DFT results

r2SCAN+U gives Cr(BF4)F (C2) a largest atomic moment of 3.09 μB, a magnetisation of 0.00 T and a lead of parallel spins over the best other order of -18 meV per magnetic atom. r2SCAN+rVV10 predicts that GdOBr (P4/nmm, no. 129) has a largest atomic moment of 6.85 μB, a magnetisation of 0.00 T and a lead of parallel spins over the best other order of -5 meV per magnetic atom. r2SCANh predicts that FeOsO4 (I41md, no. 109) has a largest atomic moment of 3.90 μB, a magnetisation of 0.00 T and a lead of parallel spins over the best other order of -87 meV per magnetic atom. r2SCAN+U gives Ca2VO4 (Cmce, no. 64) a largest atomic moment of 0.75 μB, a magnetisation of 0.00 T and a lead of parallel spins over the best other order of -41 meV per magnetic atom. r2SCAN+U predicts that Cs7V2F11 (P-6, no. 174) has a largest atomic moment of 2.19 μB, a magnetisation of 0.00 T and a lead of parallel spins over the best other order of -161 meV per magnetic atom. DFT (r2SCAN) predicts that FeMoN2 (Cm, no. 8) has a largest atomic moment of 3.32 μB, a magnetisation of 0.00 T and a size of the spin polarisation at Fermi level of 0.0 %. r2SCAN+U gives CoF3 (Cmmm, no. 65) a largest atomic moment of 3.13 μB, a magnetisation of 0.00 T and a lead of parallel spins over the best other order of -240 meV per magnetic atom. Measurements on CoF3 (R-3c) find an ordered moment of 4.4 μB (for Co, 4.2 K). r2SCAN+U gives BaMn3O4 (C2/m, no. 12) a largest atomic moment of 3.96 μB, a magnetisation of 0.00 T and a lead of parallel spins over the best other order of -110 meV per magnetic atom.